We ran r2SCAN meta-GGA on As2HgO7Ra in P-1, No. 2 and found that its calculated Eg^dir is 2.28 eV and its calculated electronic band gap Eg with SOC included is 2.19 eV.

When CLiNS in Pnma, No. 62 is calculated with HSE06 hybrid DFT, the calculated Eg^dir is 4.99 eV and the calculated electronic band gap Eg with SOC included is 4.68 eV.